Computed values

| compound | system | method | remark | result |
|---|---|---|---|---|
| perovskite CaTiO3:In,Ta (1 In_Ti + 1 Ta_Ti per 8 f.u.) | most stable configuration found, fully relaxed, P1 symmetry, pseudocubic a ≤ b ≤ c | r²SCAN+rVV10 | not checked against measurements; includes local shifts around the defects | mean Ti polar displacement along the a axis 0.018 Å; average polar displacement of Ti along b 0.036 Å; average polar shift of Ti in the c direction 0.070 Å |
| superlattice of alternating (110) layers of perovskite SrTiO3 and SrZrO3 | stacking 2/2, all stresses relaxed, Pc structure, pc axes, a no longer than b | r²SCAN+rVV10 | not checked against measurements; omits the quantum motion that keeps real SrTiO3 non-polar | mean Ti polar displacement along the a axis 0.008 Å; average polar displacement of Ti along b 0.008 Å; average polar shift of Ti in the c direction 0.154 Å |
| Pb-alloyed SrTiO3 perovskite with 4 Pb on the Sr sublattice per 8 formula units | one quasirandom cell at its zero-stress lattice parameters, P42mc space group, pseudocubic axes ordered a ≤ b ≤ c | DFT (LDA) | not checked against measurements; omits the quantum motion that keeps real SrTiO3 non-polar; includes local shifts around the defects | mean Ti polar displacement along the a axis 0.000 Å; average polar displacement of Ti along b 0.000 Å; average polar shift of Ti in the c direction 0.170 Å |
| perovskite BaTiO3 with 4 La for Ba and 4 Al for Ti in 8 formula units | one quasi-random cell, stress-free, space group Cc, pseudocubic axes a ≤ b ≤ c | r²SCAN+rVV10 | not checked against measurements; includes local shifts around the defects | mean Ti polar displacement along the a axis 0.003 Å; average polar displacement of Ti along b 0.003 Å; average polar shift of Ti in the c direction 0.006 Å; ionic polarisation (point-charge model, formal valences) 1.5 μC cm⁻² |
| anatase TiO2:La,W (2 La and 1 W at Ti sites, 16-formula-unit cell) | energetically preferred among sampled configurations, mechanically free, P1 structure, axes a ≤ b of the anatase parent cell | DFT (LDA) | not checked against measurements; includes local shifts around the defects | mean Ti polar displacement along the a axis 0.002 Å; average polar displacement of Ti along b 0.009 Å; average polar shift of Ti in the c direction 0.010 Å |
| rutile-type TiO2 with 1 Zn and 2 Sb substituted on the Ti sublattice per 16-formula-unit cell | lowest-energy configuration found, zero stress, Fmm2, ideal rutile axes a ≤ b | DFT (LDA) | not checked against measurements; the rutile cell can't hold a distortion that may lower it; functionals disagree on whether it's polar; undoped rutile TiO2 comes out much too soft; includes local shifts around the defects | mean Ti polar displacement along the a axis 0.000 Å; average polar displacement of Ti along b 0.000 Å; average polar shift of Ti in the c direction 0.004 Å; ionic polarisation (point-charge model, formal valences) 0.7 μC cm⁻² |
| Ba-alloyed SrTiO3 perovskite with 4 Ba on the Sr sublattice per 8 formula units | one quasi-random cell, (111) film clamped to the lattice of SrRuO3, space group Cc, pseudocubic axes a ≤ b ≤ c | r²SCAN+rVV10 | not checked against measurements; for one orientation of the dopants; omits the quantum motion that keeps real SrTiO3 non-polar; includes local shifts around the defects | mean Ti polar displacement along the a axis 0.063 Å; average polar displacement of Ti along b 0.063 Å; average polar shift of Ti in the c direction 0.066 Å |
| perovskite BaTiO3 with 2 Ba replaced by Nd and 2 Ti by Al in a supercell of 8 formula units | SG Cm, 1 SQS, stress = 0, pseudocubic a ≤ b ≤ c | DFT (LDA) | not checked against measurements; includes local shifts around the defects | mean Ti polar displacement along the a axis 0.008 Å; average polar displacement of Ti along b 0.034 Å; average polar shift of Ti in the c direction 0.034 Å |
| superlattice of alternating (110) layers of perovskite SrTiO3 and SrZrO3 | alternating 1 and 3 cation layers, zero stress, space group P21, pseudocubic axes with a ≤ b | DFT-PBEsol | not checked against measurements; omits the quantum motion that keeps real SrTiO3 non-polar | mean Ti polar displacement along the a axis 0.000 Å; average polar displacement of Ti along b 0.000 Å; average polar shift of Ti in the c direction 0.176 Å |